Relaxed structures from a DFT study of interstitial O near the interface of SiO2 on 4H-SiC(11-20)

They can include metastable forms and reference structures, such as a clean host or a free molecule. Learned potentials proposed many of the starting structures, and made any amorphous part.

A periodic cell (C80H4O58Si106, charge -2), relaxed in r2SCAN:
248
Lattice="10.6618 0 0 0 10.0772 0 0.455 0.5969 26.1351" pbc="T T T"
Si 4.809 5.326 0.165
C 8.132 2.119 0.541
Si 2.784 0.173 0.644
C 2.804 2.066 0.603
C 4.606 7.167 0.606
Si 8.133 0.24 0.731
Si 9.852 5.336 0.705
C 10.056 7.207 0.749
Si 6.427 7.688 0.68
C 6.433 9.578 0.66
Si 1.007 2.639 0.769
Si 6.353 2.773 0.767
C 0.89 4.526 0.75
C 6.399 4.598 0.824
C 1.073 9.504 0.769
Si 1.181 7.659 0.884
Si 9.021 2.749 2.134
Si 0.124 0.174 2.228
Si 5.441 0.186 2.164
Si 3.708 2.743 2.166
C 3.68 4.571 2.23
Si 1.947 5.151 2.246
Si 3.747 7.695 2.212
Si 9.048 7.763 2.236
C 3.677 9.617 2.2
C 9.019 9.657 2.244
C 0.117 2.059 2.272
C 5.464 2.063 2.259
C 9.02 4.632 2.259
Si 7.237 5.234 2.288
C 7.275 7.126 2.276
C 1.998 7.032 2.364
Si 2.807 0.177 3.738
C 2.799 2.061 3.741
C 8.133 2.096 3.729
Si 4.559 5.193 3.715
C 6.355 9.63 3.738
Si 8.125 0.203 3.755
Si 1.024 2.693 3.784
Si 6.348 2.704 3.77
C 1.012 4.57 3.808
C 6.346 4.586 3.821
Si 9.915 5.217 3.779
C 4.616 7.104 3.772
C 9.928 7.119 3.792
Si 1.05 7.717 3.805
Si 6.377 7.74 3.774
C 1.034 9.61 3.771
Si 0.138 0.173 5.299
Si 5.465 0.178 5.279
C 0.13 2.064 5.329
C 5.464 2.069 5.322
Si 3.685 2.697 5.276
Si 9.018 2.703 5.28
C 3.692 4.583 5.321
C 9.017 4.589 5.328
Si 1.919 5.203 5.314
Si 7.236 5.215 5.321
C 1.928 7.102 5.349
C 7.257 7.114 5.33
Si 3.706 7.724 5.289
Si 9.029 7.737 5.308
C 3.692 9.616 5.298
C 9.017 9.63 5.307
Si 2.803 0.172 6.826
Si 8.13 0.178 6.834
C 2.798 2.066 6.839
C 8.128 2.072 6.843
Si 6.349 2.694 6.846
Si 4.578 5.208 6.839
Si 9.912 5.213 6.846
C 4.589 7.105 6.846
Si 6.362 7.733 6.842
C 6.354 9.622 6.841
Si 1.021 2.691 6.852
C 1.025 4.579 6.871
C 6.355 4.582 6.874
C 9.919 7.11 6.86
Si 1.034 7.729 6.857
C 1.024 9.619 6.855
C 5.461 2.067 8.401
C 10.79 2.069 8.411
Si 3.682 2.689 8.368
Si 9.014 2.694 8.378
C 3.692 4.578 8.397
C 9.024 4.582 8.395
Si 1.918 5.209 8.393
Si 7.247 5.212 8.39
C 1.923 7.106 8.404
C 7.253 7.108 8.392
Si 3.699 7.727 8.368
Si 9.029 7.732 8.382
C 3.687 9.616 8.383
C 9.017 9.622 8.387
Si 5.463 10.25 8.373
Si 10.795 10.252 8.384
C 2.79 2.06 9.911
C 8.122 2.068 9.93
Si 1.015 2.691 9.946
Si 6.345 2.689 9.935
C 1.031 4.579 9.948
C 6.362 4.578 9.942
Si 4.585 5.205 9.923
Si 9.918 5.21 9.917
C 4.593 7.1 9.908
C 9.925 7.106 9.928
Si 1.036 7.731 9.928
Si 6.369 7.73 9.914
C 1.015 9.623 9.938
C 6.348 9.62 9.927
Si 2.794 10.244 9.914
Si 8.126 10.249 9.915
Si 3.669 2.68 11.437
Si 3.707 7.713 11.43
C 5.446 2.067 11.49
C 10.775 2.081 11.52
Si 9.004 2.692 11.462
C 3.698 4.563 11.47
C 9.037 4.581 11.462
Si 1.931 5.21 11.476
Si 7.258 5.208 11.464
C 1.931 7.105 11.467
C 7.282 7.106 11.451
Si 9.053 7.736 11.459
C 3.68 9.604 11.465
C 9.008 9.623 11.462
Si 5.445 10.252 11.457
Si 10.785 10.259 11.474
C 2.737 2.035 12.925
C 4.65 7.036 12.911
C 8.085 2.048 13.002
Si 6.331 2.688 13.042
C 6.38 4.571 13.027
Si 4.598 5.159 13.009
Si 9.951 5.231 12.972
C 9.956 7.114 13.01
Si 1.076 7.743 13.014
Si 6.386 7.738 12.958
C 1 9.62 13.018
C 6.306 9.629 12.998
Si 2.767 10.231 12.996
Si 8.085 10.227 12.991
Si 1.019 2.724 13.067
C 1.083 4.622 13.056
Si 3.569 2.593 14.447
Si 8.973 2.731 14.447
Si 3.859 7.678 14.409
C 9.037 4.611 14.484
Si 7.286 5.299 14.501
C 2.076 7.204 14.541
C 7.263 7.159 14.508
Si 9.022 7.7 14.532
C 3.72 9.519 14.494
C 8.989 9.557 14.475
Si 10.698 10.217 14.517
C 5.357 2.037 14.575
C 10.717 2.036 14.596
C 3.726 4.497 14.601
Si 1.992 5.323 14.604
Si 5.45 10.218 14.589
H 8.498 9.932 15.381
H 2.873 2.081 15.643
O 4.763 7.26 15.746
O 0.96 5.049 15.833
O 3.059 9.468 15.825
O 6.201 9.462 15.847
O 5.47 2.69 15.891
O 6.438 5.002 15.867
Si 10.015 5.31 15.921
O 9.703 6.921 15.859
O 0.562 9.468 15.871
O 8.443 2.341 15.969
O 0.329 2.424 16.01
Si 4.988 4.283 16.004
Si 6.302 7.813 15.985
Si 1.778 8.399 15.973
Si 9.671 2.8 16.958
O 9.596 4.423 17.225
O 1.621 7.588 17.349
O 4.36 4.615 17.438
O 6.963 7.47 17.428
O 9.654 2.059 18.354
Si 7.177 8.107 18.927
Si 4.561 4.281 19.005
Si 1.714 7.771 18.955
O 8.608 8.883 18.968
O 5.852 9.024 19.115
O 3.292 8.042 19.173
O 3.993 2.823 19.298
O 6.131 4.308 19.354
O 0.615 8.893 19.368
O 3.736 10.445 19.549
O 1.401 6.442 19.831
Si 4.396 9.023 19.82
Si 9.314 2.107 19.938
O 3.755 5.337 19.892
Si 9.821 9.191 20.029
O 1.728 1.958 20.246
O 7.767 2.453 20.18
O 7.243 7.076 20.152
Si 3.323 1.726 20.251
O 9.691 0.651 20.475
O 10.195 3.197 20.725
Si 6.866 3.695 20.673
Si 2.471 5.686 20.809
Si 1.01 2.935 21.322
O 7.725 4.87 21.338
O 1.779 4.357 21.392
O 9.696 8.376 21.401
O 4.554 8.676 21.373
Si 7.161 6.355 21.615
O 5.77 3.247 21.738
O 3.756 1.726 21.799
O 2.999 6.627 22.011
O 5.615 6.408 22.069
Si 4.384 7.41 22.383
Si 5.017 2.195 22.698
O 1.016 2.205 22.767
O 8.103 6.979 22.766
Si 8.983 8.333 22.86
O 5.959 0.943 22.999
O 7.978 9.551 23.135
O 4.31 8.053 23.837
Si 7.234 0.654 23.968
O 8.179 1.962 23.962
O 10.091 3.718 24.02
O 10.158 8.295 23.965
O 4.541 2.883 24.055
Si 0.864 3.032 24.165
O 2.215 3.913 24.284
O 7.658 4.443 24.399
Si 8.704 3.284 24.775
O 6.051 6.195 24.826
Si 3.596 3.616 25.137
Si 7.61 5.859 25.348
Si 3.985 8.434 25.367
Si 10.268 8.954 25.441
O 6.483 10.471 25.407
O 0.951 9.928 25.547
O 3.846 10.071 25.466
O 9.155 10.131 25.544
O 4.043 5.075 25.59
O 9.321 5.641 25.602
O 0.759 2.397 25.654
O 7.817 7.613 25.654
O 2.513 7.779 25.709
H 6.026 2.888 25.761
H 1.89 5.499 26.018

A periodic cell (C80H4O58Si106, charge -2), relaxed in r2SCAN:
248
Lattice="10.6618 0 0 0 10.0772 0 0.455 0.5969 26.1351" pbc="T T T"
Si 4.577 5.287 0.39
C 8.147 2.143 0.53
C 6.453 9.561 0.608
Si 2.81 0.045 0.671
Si 8.147 0.238 0.705
C 2.751 1.93 0.651
Si 6.342 2.76 0.723
Si 6.355 7.66 0.71
Si 1.014 2.587 0.786
C 0.951 4.496 0.778
C 6.366 4.628 0.772
Si 9.948 5.34 0.776
C 4.63 7.186 0.842
C 10.072 7.203 0.761
C 1.077 9.471 0.796
Si 1.218 7.639 0.893
Si 5.442 0.172 2.138
Si 3.693 2.696 2.133
Si 9.03 2.742 2.134
Si 0.132 0.163 2.235
C 5.464 2.063 2.224
C 3.697 4.579 2.161
Si 9.066 7.771 2.239
C 9.02 9.662 2.238
C 0.112 2.048 2.288
C 9.036 4.629 2.267
Si 1.951 5.163 2.268
Si 7.246 5.241 2.269
C 7.307 7.123 2.255
Si 3.757 7.736 2.305
C 3.682 9.626 2.272
C 2.005 7.036 2.404
Si 8.126 0.204 3.749
C 2.802 2.081 3.747
C 8.129 2.098 3.722
Si 6.345 2.7 3.749
Si 4.57 5.208 3.713
C 6.359 9.63 3.724
Si 2.807 0.192 3.764
Si 1.024 2.691 3.79
C 1.022 4.57 3.816
C 6.351 4.586 3.794
Si 9.921 5.223 3.793
C 4.624 7.102 3.838
C 9.933 7.124 3.802
Si 1.054 7.724 3.825
Si 6.383 7.739 3.764
C 1.035 9.616 3.787
Si 0.136 0.177 5.307
Si 5.465 0.179 5.272
C 0.128 2.068 5.334
C 5.465 2.073 5.308
Si 3.685 2.701 5.277
Si 9.016 2.703 5.279
C 3.695 4.585 5.305
C 9.019 4.59 5.329
Si 1.922 5.21 5.323
Si 7.24 5.219 5.31
C 7.262 7.116 5.325
Si 3.709 7.73 5.325
Si 9.03 7.743 5.312
C 3.692 9.624 5.321
C 9.016 9.635 5.307
C 1.931 7.106 5.369
Si 2.802 0.179 6.84
Si 8.128 0.182 6.833
C 2.797 2.073 6.841
C 8.126 2.076 6.841
Si 6.348 2.697 6.838
Si 4.58 5.216 6.835
Si 9.912 5.218 6.849
Si 6.363 7.737 6.841
C 6.353 9.627 6.838
Si 1.019 2.696 6.857
C 1.025 4.584 6.874
C 6.355 4.586 6.862
C 4.59 7.11 6.871
C 9.918 7.115 6.864
Si 1.033 7.736 6.868
C 1.022 9.625 6.864
C 5.459 2.073 8.395
C 10.787 2.075 8.415
Si 3.68 2.695 8.37
Si 9.011 2.699 8.377
C 3.691 4.583 8.392
C 9.021 4.587 8.394
Si 1.916 5.215 8.396
Si 7.245 5.217 8.384
C 1.921 7.112 8.412
C 7.252 7.113 8.39
Si 3.698 7.733 8.383
Si 9.026 7.738 8.384
C 3.685 9.622 8.394
C 9.014 9.628 8.388
Si 5.461 10.255 8.372
Si 10.791 10.258 8.389
C 2.786 2.067 9.914
C 8.118 2.074 9.929
Si 6.341 2.695 9.932
C 1.028 4.585 9.948
C 6.359 4.584 9.935
Si 4.583 5.211 9.921
Si 9.915 5.217 9.917
C 4.591 7.106 9.916
C 9.922 7.113 9.928
Si 1.032 7.738 9.931
Si 6.366 7.736 9.913
C 1.011 9.63 9.942
C 6.344 9.626 9.926
Si 2.79 10.251 9.921
Si 8.122 10.256 9.915
Si 1.012 2.698 9.951
Si 3.663 2.687 11.44
C 7.278 7.112 11.448
Si 3.703 7.72 11.435
C 5.441 2.074 11.488
C 10.77 2.089 11.525
Si 8.999 2.699 11.462
C 3.695 4.569 11.468
C 9.033 4.587 11.458
Si 1.928 5.217 11.476
Si 7.254 5.215 11.459
C 1.928 7.112 11.467
Si 9.049 7.743 11.457
C 3.675 9.611 11.47
C 9.003 9.631 11.461
Si 5.44 10.259 11.457
Si 10.78 10.266 11.477
C 2.731 2.042 12.929
C 4.647 7.042 12.912
C 8.08 2.056 13
Si 6.326 2.694 13.042
C 6.375 4.577 13.02
Si 4.595 5.165 13.008
Si 9.948 5.239 12.968
C 9.952 7.122 13.005
Si 6.381 7.745 12.954
Si 1.071 7.75 13.01
C 0.994 9.629 13.02
C 6.3 9.637 12.997
Si 2.761 10.239 13.001
Si 8.079 10.235 12.989
Si 1.012 2.733 13.077
C 1.079 4.628 13.053
Si 8.964 2.742 14.448
Si 3.856 7.683 14.41
Si 3.564 2.601 14.451
C 9.034 4.62 14.477
Si 7.285 5.306 14.492
C 2.071 7.207 14.529
C 7.26 7.165 14.499
Si 9.017 7.709 14.525
C 3.713 9.523 14.498
C 8.981 9.565 14.472
Si 10.689 10.228 14.518
C 5.352 2.044 14.577
C 10.705 2.045 14.613
C 3.723 4.504 14.601
Si 1.987 5.329 14.6
Si 5.444 10.223 14.592
H 8.489 9.938 15.378
H 2.864 2.089 15.645
O 4.762 7.262 15.744
O 0.953 5.045 15.825
O 9.701 6.931 15.847
O 3.05 9.46 15.827
O 6.201 9.462 15.843
O 5.458 2.697 15.895
O 6.44 5.003 15.856
Si 10.01 5.32 15.914
O 0.555 9.477 15.867
O 0.293 2.422 16.038
O 8.412 2.362 15.963
Si 4.988 4.293 16.005
Si 6.303 7.813 15.979
Si 1.76 8.396 15.955
Si 9.626 2.821 16.971
O 9.577 4.447 17.22
O 1.556 7.551 17.301
O 4.382 4.644 17.443
O 6.981 7.458 17.411
O 9.543 2.116 18.383
Si 1.706 7.757 18.897
Si 7.157 8.125 18.904
Si 4.548 4.279 19.007
O 3.298 8.011 19.026
O 8.609 8.862 18.982
O 5.846 9.081 18.99
O 3.918 2.837 19.248
O 0.63 8.902 19.32
O 3.641 10.432 19.337
O 6.108 4.232 19.391
Si 4.368 9.04 19.66
O 1.408 6.437 19.787
O 3.785 5.354 19.908
Si 9.28 2.128 19.985
Si 9.846 9.197 20.008
Si 3.279 1.676 20.142
O 7.137 7.11 20.147
O 1.695 1.958 20.243
O 7.75 2.46 20.338
O 9.693 0.656 20.453
O 10.191 3.213 20.75
Si 6.795 3.691 20.765
Si 2.483 5.722 20.794
O 4.538 8.703 21.2
Si 1.021 2.967 21.318
O 1.798 4.384 21.376
O 7.59 4.921 21.409
O 9.786 8.381 21.386
Si 7.082 6.436 21.637
O 3.797 1.541 21.651
O 5.676 3.239 21.819
O 2.967 6.708 21.966
O 5.587 6.57 22.209
Si 4.306 7.578 22.362
Si 4.974 2.025 22.637
O 8.108 7.048 22.721
O 1.053 2.282 22.786
Si 9.05 8.352 22.831
O 6.042 0.866 22.879
O 8.13 9.631 23.108
O 4.106 8.461 23.661
Si 7.272 0.666 23.916
O 8.123 2.054 23.937
O 4.37 2.482 24.034
O 10.087 3.774 24.02
O 10.179 8.246 23.983
Si 0.884 3.101 24.184
O 2.282 3.927 24.377
O 7.647 4.6 24.409
Si 8.684 3.342 24.757
O 4.711 6.594 25.004
Si 3.64 3.36 25.166
Si 4.076 8.15 25.321
O 6.53 10.436 25.342
Si 10.334 8.955 25.432
Si 7.803 5.834 25.503
O 7.538 7.473 25.52
O 9.19 10.108 25.536
O 0.724 2.425 25.649
O 0.994 9.932 25.551
O 3.92 9.883 25.603
H 6.185 2.742 25.685
O 4.606 4.447 25.74
O 9.424 5.647 25.657
O 2.499 7.694 25.742
H 1.945 5.471 26.04

A periodic cell (C80H4O58Si106), relaxed in r2SCAN:
248
Lattice="10.6618 0 0 0 10.0772 0 0.455 0.5969 26.1351" pbc="T T T"
C 8.12 2.168 0.483
Si 2.815 0.183 0.625
C 2.829 2.097 0.585
Si 6.421 7.683 0.577
C 6.438 9.583 0.614
Si 8.139 0.272 0.692
Si 6.331 2.713 0.739
C 0.898 4.558 0.738
Si 4.51 5.232 0.72
Si 9.885 5.399 0.706
C 4.593 7.125 0.653
C 10.059 7.264 0.723
Si 1.02 2.66 0.759
C 1.102 9.54 0.756
C 6.21 4.553 0.892
Si 1.185 7.698 0.881
Si 9.022 2.77 2.107
Si 0.134 0.203 2.217
Si 5.454 0.177 2.155
C 5.458 2.059 2.243
Si 3.692 2.706 2.179
C 3.622 4.584 2.248
C 9.022 4.659 2.212
C 7.282 7.139 2.174
Si 3.737 7.745 2.239
Si 9.054 7.804 2.215
C 3.683 9.644 2.195
C 9.022 9.694 2.211
C 0.12 2.087 2.252
Si 1.872 5.188 2.275
Si 7.251 5.263 2.262
C 1.989 7.059 2.361
Si 2.805 0.193 3.743
Si 8.133 0.222 3.742
C 2.792 2.083 3.735
C 8.136 2.117 3.698
Si 6.384 7.75 3.733
C 6.365 9.636 3.712
Si 1.01 2.707 3.786
Si 6.352 2.708 3.76
C 0.993 4.587 3.81
C 6.342 4.597 3.775
Si 4.56 5.222 3.76
Si 9.897 5.242 3.774
C 4.616 7.122 3.765
C 9.917 7.143 3.766
Si 1.041 7.744 3.811
C 1.032 9.634 3.758
Si 0.137 0.189 5.301
Si 5.47 0.185 5.274
C 0.128 2.079 5.319
C 5.467 2.08 5.3
Si 3.686 2.704 5.284
Si 9.016 2.715 5.276
C 3.684 4.594 5.309
C 9.01 4.602 5.306
Si 1.907 5.223 5.325
Si 7.234 5.227 5.31
C 1.924 7.119 5.339
C 7.253 7.124 5.289
Si 3.704 7.743 5.299
Si 9.025 7.755 5.301
C 3.693 9.632 5.287
C 9.016 9.647 5.289
Si 2.803 0.183 6.832
Si 8.131 0.19 6.832
C 2.798 2.078 6.829
C 8.129 2.084 6.827
Si 6.351 2.703 6.843
Si 4.576 5.221 6.845
Si 9.907 5.226 6.844
C 4.586 7.116 6.837
C 9.914 7.123 6.843
Si 6.361 7.743 6.83
C 1.024 9.632 6.846
C 6.355 9.632 6.825
Si 1.019 2.702 6.856
C 1.021 4.591 6.864
C 6.352 4.592 6.851
Si 1.031 7.743 6.862
C 5.463 2.076 8.389
C 10.792 2.078 8.403
Si 3.684 2.697 8.373
Si 9.016 2.702 8.378
C 3.691 4.586 8.388
C 9.022 4.591 8.383
Si 1.915 5.219 8.399
Si 7.245 5.22 8.386
C 1.92 7.115 8.397
C 7.251 7.116 8.374
Si 3.697 7.736 8.374
Si 9.026 7.742 8.382
C 3.688 9.625 8.377
C 9.017 9.631 8.377
Si 5.465 10.257 8.374
Si 10.795 10.261 8.388
C 2.792 2.067 9.906
C 8.125 2.074 9.924
Si 6.348 2.695 9.936
C 1.031 4.586 9.944
C 6.362 4.585 9.932
Si 4.585 5.212 9.926
Si 9.917 5.217 9.919
C 4.592 7.106 9.903
C 9.922 7.113 9.921
Si 1.034 7.738 9.933
Si 6.368 7.736 9.914
C 1.016 9.63 9.934
C 6.349 9.626 9.921
Si 2.796 10.25 9.919
Si 8.127 10.255 9.918
Si 1.017 2.698 9.95
Si 3.673 2.684 11.44
C 7.28 7.11 11.45
Si 3.707 7.717 11.435
C 5.45 2.071 11.487
C 10.778 2.085 11.518
Si 9.007 2.696 11.466
C 3.699 4.567 11.467
C 9.037 4.584 11.459
Si 1.931 5.214 11.482
Si 7.259 5.212 11.466
C 1.93 7.109 11.467
Si 9.052 7.74 11.463
C 3.682 9.607 11.463
C 9.01 9.627 11.459
Si 5.447 10.255 11.463
Si 10.787 10.262 11.48
C 2.742 2.036 12.924
C 4.649 7.038 12.913
C 8.09 2.048 13.004
Si 6.335 2.688 13.047
C 6.382 4.572 13.027
Si 4.6 5.16 13.012
Si 9.952 5.231 12.978
C 9.953 7.114 13.014
Si 1.074 7.744 13.022
Si 6.386 7.74 12.967
C 1.002 9.621 13.021
C 6.308 9.631 13.003
Si 2.771 10.232 13.002
Si 8.088 10.228 12.995
Si 1.023 2.725 13.071
C 1.084 4.623 13.058
Si 3.858 7.676 14.415
Si 3.572 2.59 14.451
Si 8.978 2.727 14.456
C 9.04 4.606 14.491
Si 7.29 5.297 14.505
C 7.263 7.157 14.522
Si 9.023 7.699 14.542
C 3.725 9.518 14.502
C 8.991 9.556 14.479
Si 10.701 10.215 14.524
C 5.362 2.034 14.582
C 10.724 2.034 14.6
C 3.728 4.496 14.603
Si 1.992 5.323 14.611
C 2.074 7.205 14.551
Si 5.456 10.213 14.604
H 8.498 9.935 15.381
H 2.873 2.077 15.644
O 0.963 5.048 15.842
O 4.755 7.249 15.755
O 3.062 9.472 15.831
O 5.472 2.692 15.897
O 6.44 5.002 15.872
Si 10.016 5.303 15.931
O 9.701 6.915 15.871
O 6.201 9.447 15.866
O 0.561 9.464 15.881
O 8.456 2.33 15.982
O 0.344 2.418 16.013
Si 4.991 4.284 16.001
Si 6.293 7.797 16.004
Si 1.783 8.404 15.982
Si 9.69 2.785 16.963
O 9.607 4.408 17.239
O 4.375 4.619 17.448
O 1.646 7.615 17.381
O 6.911 7.437 17.481
O 9.691 2.03 18.363
Si 4.598 4.257 18.997
Si 1.734 7.748 18.984
Si 7.156 8.092 18.96
O 8.612 8.814 18.97
O 5.857 9.035 19.165
O 4.086 2.767 19.271
O 3.311 8.008 19.25
O 6.169 4.343 19.364
O 0.618 8.837 19.453
O 3.722 10.401 19.689
Si 9.333 2.059 19.936
O 3.783 5.262 19.943
O 1.431 6.409 19.853
Si 4.414 8.99 19.888
Si 9.802 9.135 20.039
O 1.755 1.993 20.231
O 7.788 2.441 20.173
Si 3.347 1.748 20.255
O 7.207 7.155 20.299
O 9.668 0.593 20.497
Si 6.924 3.707 20.651
O 10.192 3.138 20.767
Si 2.492 5.651 20.828
Si 1.023 2.928 21.33
O 7.813 4.887 21.314
O 1.756 4.362 21.441
O 9.574 8.28 21.403
O 4.641 8.584 21.432
Si 7.192 6.316 21.674
O 3.751 1.855 21.811
O 5.85 3.305 21.761
O 3.05 6.565 22.051
O 5.7 6.325 22.282
Si 4.425 7.337 22.433
Si 5.036 2.271 22.682
O 1.052 2.208 22.79
Si 8.983 8.385 22.892
O 5.925 0.973 22.975
O 8.119 6.912 23.011
O 7.956 9.583 23.108
Si 7.209 0.708 23.924
O 8.133 2.041 23.893
O 4.43 7.909 23.928
O 10.192 8.356 23.948
O 10.141 3.767 24.031
O 4.594 2.969 24.052
O 7.803 4.61 24.141
Si 0.913 3.064 24.161
O 2.252 3.973 24.306
Si 8.7 3.354 24.675
Si 7.949 6.151 24.826
Si 3.642 3.68 25.138
O 7.748 7.804 25.35
Si 3.984 8.379 25.4
Si 10.313 9.036 25.419
O 6.491 10.541 25.377
O 1.003 9.974 25.522
O 3.888 10.02 25.48
O 9.195 10.208 25.497
O 0.788 2.423 25.644
O 4.181 5.139 25.579
O 9.362 5.782 25.558
H 6.046 2.923 25.676
O 6.593 5.826 25.72
O 2.494 7.768 25.705
H 1.911 5.543 26.019

A periodic cell (C80H4O58Si106), relaxed in r2SCAN:
248
Lattice="10.6618 0 0 0 10.0772 0 0.455 0.5969 26.1351" pbc="T T T"
C 8.104 2.077 0.541
Si 2.79 0.16 0.629
C 2.822 2.083 0.592
C 0.893 4.529 0.749
Si 4.574 5.191 0.703
Si 9.861 5.348 0.732
C 4.55 7.087 0.66
C 10.038 7.208 0.742
C 6.384 9.59 0.675
Si 8.111 0.195 0.755
Si 1.014 2.632 0.765
Si 6.321 2.694 0.787
C 6.33 4.571 0.805
Si 6.291 7.727 0.774
C 1.072 9.509 0.762
Si 1.164 7.664 0.884
Si 9.014 2.724 2.14
Si 0.118 0.169 2.232
Si 5.42 0.186 2.197
Si 3.685 2.683 2.191
C 3.668 4.565 2.225
C 9.008 4.619 2.244
C 7.255 7.113 2.25
Si 9.04 7.764 2.241
C 3.657 9.623 2.207
C 0.113 2.055 2.261
C 5.445 2.058 2.289
Si 1.886 5.165 2.269
Si 7.235 5.223 2.289
Si 3.702 7.718 2.257
C 9.01 9.648 2.254
C 1.97 7.034 2.371
C 2.783 2.066 3.745
C 8.124 2.091 3.725
C 6.344 9.623 3.739
Si 2.786 0.173 3.757
Si 8.117 0.197 3.773
Si 1.002 2.683 3.795
Si 6.342 2.696 3.798
C 1.004 4.564 3.808
C 6.338 4.584 3.807
Si 4.562 5.206 3.776
Si 9.897 5.213 3.791
C 4.599 7.106 3.781
C 9.905 7.112 3.787
Si 1.025 7.72 3.825
Si 6.367 7.738 3.789
C 1.017 9.611 3.772
Si 0.124 0.172 5.316
Si 5.454 0.175 5.298
C 0.119 2.063 5.328
C 5.454 2.068 5.326
Si 3.675 2.689 5.297
Si 9.008 2.698 5.295
C 3.677 4.579 5.315
C 9.008 4.584 5.323
Si 1.902 5.207 5.333
Si 7.232 5.215 5.333
C 1.912 7.102 5.349
C 7.245 7.11 5.324
Si 3.688 7.73 5.315
Si 9.016 7.737 5.322
C 3.679 9.619 5.3
C 9.005 9.628 5.31
Si 2.79 0.173 6.844
Si 8.12 0.177 6.849
C 2.787 2.068 6.838
C 8.118 2.072 6.841
C 4.577 7.106 6.846
C 6.343 9.621 6.841
Si 1.009 2.691 6.865
Si 6.341 2.693 6.863
C 1.014 4.579 6.869
C 6.345 4.582 6.866
Si 4.57 5.211 6.854
Si 9.902 5.214 6.858
C 9.906 7.11 6.857
Si 1.021 7.731 6.872
Si 6.351 7.733 6.854
C 1.012 9.62 6.856
C 5.452 2.069 8.4
C 10.781 2.071 8.409
Si 3.674 2.691 8.38
Si 9.006 2.695 8.388
C 3.683 4.579 8.392
C 9.014 4.584 8.392
Si 1.908 5.212 8.405
Si 7.239 5.214 8.398
C 1.912 7.108 8.402
C 7.244 7.109 8.386
Si 3.688 7.73 8.381
Si 9.018 7.734 8.392
C 3.678 9.618 8.383
C 9.007 9.623 8.387
Si 5.453 10.252 8.385
Si 10.784 10.254 8.397
C 2.781 2.064 9.909
C 8.114 2.071 9.928
Si 6.338 2.693 9.944
C 1.023 4.582 9.945
C 6.354 4.581 9.937
Si 4.578 5.209 9.93
Si 9.91 5.215 9.925
C 4.585 7.103 9.905
C 9.917 7.11 9.924
Si 1.026 7.735 9.936
Si 6.36 7.733 9.92
C 1.007 9.627 9.938
C 6.34 9.623 9.924
Si 2.785 10.248 9.924
Si 8.117 10.253 9.925
Si 1.008 2.695 9.954
Si 3.663 2.686 11.441
C 7.275 7.11 11.445
Si 3.699 7.719 11.435
C 5.439 2.072 11.487
C 10.768 2.086 11.516
Si 8.998 2.698 11.467
C 3.691 4.568 11.466
C 9.029 4.585 11.459
Si 1.925 5.215 11.482
Si 7.252 5.213 11.469
C 1.924 7.11 11.464
Si 9.046 7.741 11.464
C 3.673 9.609 11.462
C 9.002 9.628 11.461
Si 5.438 10.258 11.462
Si 10.777 10.264 11.482
C 2.731 2.041 12.921
C 4.646 7.042 12.906
C 8.079 2.054 12.998
Si 6.326 2.695 13.043
C 6.374 4.577 13.024
Si 4.593 5.165 13.01
Si 9.946 5.238 12.975
C 9.951 7.121 13.007
Si 1.07 7.75 13.017
Si 6.38 7.745 12.957
C 0.994 9.626 13.018
C 6.301 9.636 12.993
Si 2.76 10.238 12.997
Si 8.08 10.234 12.995
Si 1.014 2.731 13.068
C 1.077 4.628 13.055
Si 3.563 2.6 14.447
Si 8.969 2.739 14.445
Si 3.857 7.687 14.406
C 9.033 4.619 14.483
Si 7.282 5.308 14.502
C 2.073 7.212 14.535
C 7.26 7.167 14.5
Si 9.018 7.71 14.532
C 3.717 9.528 14.487
C 8.984 9.566 14.476
Si 10.695 10.222 14.524
C 5.351 2.045 14.569
C 10.715 2.043 14.591
C 3.721 4.504 14.596
Si 1.989 5.332 14.606
Si 5.444 10.229 14.585
H 8.492 9.941 15.381
H 2.866 2.086 15.641
O 4.762 7.271 15.742
O 0.956 5.063 15.833
O 3.057 9.482 15.814
O 6.198 9.476 15.84
O 5.469 2.698 15.883
O 6.431 5.015 15.866
Si 10.011 5.324 15.92
O 9.7 6.934 15.857
O 0.558 9.466 15.876
O 8.441 2.35 15.966
O 0.331 2.444 15.997
Si 4.985 4.289 15.995
Si 6.3 7.829 15.971
Si 1.783 8.407 15.967
Si 9.674 2.818 16.943
O 9.591 4.438 17.224
O 1.677 7.586 17.344
O 4.348 4.608 17.431
O 6.978 7.498 17.41
O 9.677 2.075 18.338
Si 1.784 7.79 18.941
Si 7.217 8.114 18.903
Si 4.561 4.261 18.987
O 8.666 8.852 18.986
O 5.92 9.059 19.149
O 3.368 8.035 19.175
O 3.954 2.823 19.308
O 6.133 4.238 19.328
O 0.696 8.931 19.33
O 3.767 10.431 19.6
O 1.458 6.482 19.849
Si 4.459 9.019 19.836
Si 9.335 2.113 19.912
O 3.813 5.339 19.903
Si 9.906 9.22 19.992
O 7.225 7.024 20.085
O 7.777 2.392 20.174
Si 3.312 1.715 20.26
O 1.717 1.937 20.269
O 9.745 0.67 20.449
Si 6.871 3.635 20.637
O 10.192 3.217 20.721
Si 2.521 5.695 20.799
Si 1.013 2.966 21.298
O 7.739 4.805 21.3
O 1.802 4.374 21.374
O 9.851 8.458 21.401
O 4.627 8.641 21.396
Si 7.24 6.314 21.539
O 5.801 3.201 21.746
O 3.737 1.724 21.819
O 3.084 6.583 22.035
O 5.744 6.394 22.174
Si 4.465 7.37 22.384
O 8.313 6.901 22.578
Si 5.018 2.164 22.684
O 1.021 2.295 22.782
Si 9.057 8.307 22.789
O 5.94 0.898 23.018
O 7.946 9.43 23.137
Si 7.22 0.555 23.945
O 8.227 1.832 23.918
O 4.394 7.929 23.893
O 4.545 2.874 24.047
O 10.164 8.273 23.973
O 10.056 3.734 24.098
Si 0.883 3.106 24.167
O 2.238 4.006 24.337
O 7.569 4.267 24.424
O 6.892 6.848 24.716
Si 8.699 3.119 24.761
Si 3.65 3.654 25.124
Si 7.684 5.557 25.39
Si 3.96 8.359 25.372
Si 10.288 8.96 25.419
O 6.475 10.486 25.42
O 4.322 5.09 25.52
O 7.589 7.861 25.523
O 0.953 9.941 25.538
O 3.865 9.997 25.491
O 0.789 2.413 25.634
O 9.278 5.706 25.629
O 9.127 10.08 25.575
O 2.478 7.739 25.709
H 5.983 2.824 25.788
H 1.887 5.515 26.018
